DFT results

| Formula | Space group | lab value | Method | Calculated electronic band gap [eV] |
|---|---|---|---|---|
| CdCuCsS2 | C222_1, no. 20 | - | r2SCAN+rVV10 | 2.38 |
| WBe3N4 | I-42m, no. 121 | - | DD-r2SCANH with spin-orbit coupling | 4.72 |
| GaLiH4 | Cmcm, no. 63 | - | G0W0 with spin-orbit coupling | 7.13 |
| ordered Rb0.5K0.5I | Fm-3m, no. 225 | - | HSE06 | 4.47 |
| CeSiO4 | Cmcm, no. 63 | - | HSE06 | 2.73 |
| WSBr4 | I4 | - | DD-r2SCANH with spin-orbit coupling | 2.87 |
| KCaLuCN2F4 | Pnma, no. 62 | - | HSE06 | 5.51 |
| MgIn2S4 | Fd-3m | - | G0W0 with spin-orbit coupling | 3.17 |
| SnClF | Pnma | - | r2SCAN+rVV10 | 3.27 |
| TlGe3TeI5 | P3m1, no. 156 | - | HSE06 | 0.80 |
| orthorhombic MoCaO3 | - | - | r2SCAN | 0.00 |
| In4SiS4 | I-4 | - | r2SCAN+rVV10 | 1.68 |
| ordered Cd0.5Zn0.5S | P-4m2, no. 115 | - | HSE06 | 2.54 |
| NaTlCl3 | R3 | - | DD-RSH-CAM with spin-orbit coupling | 4.02 |
| SrCuBi | P63/mmc | - | HSE06 | 0.14 |
| ScNaSe2 | P3m1, no. 156 | - | r2SCAN+rVV10 | 1.89 |
| c-BAs | - | band gap = 1.81 eV (cubic) | r2SCAN+rVV10 | 1.33 |
| Hf2CuSe4Br | P-3m1, no. 164 | - | HSE06+D3 | 1.09 |
| AgCaF3 | R-3, no. 148 | - | HSE06 | 4.20 |
| AlCuSeS | Pmm2, no. 25 | - | an optimally tuned hybrid with spin-orbit coupling | 2.54 |
| NbSr3LiN4 | Pnna, no. 52 | - | HSE06 | 2.93 |
| WZnO4 | P2/c, no. 13 | - | DD-r2SCANH with spin-orbit coupling | 5.04 |
| Ag2SrBr4 | I422, no. 97 | - | r2SCAN+rVV10 | 2.71 |
| Sn2Pb2S3I2 | P-3m1, no. 164 | - | r2SCAN+rVV10 | 0.79 |